[PET-OMat-S (machine-learned potential)] Ti2NbMoO8 (Pm): lowest Γ-point phonon frequency excluding acoustic modes (imaginary reported as negative) = -106.3 cm^-1
[PET-OMat-S (machine-learned potential)] Si3Sb4 (P6_3/m): lowest Γ-point phonon frequency excluding acoustic modes (imaginary reported as negative) = -53.81 cm^-1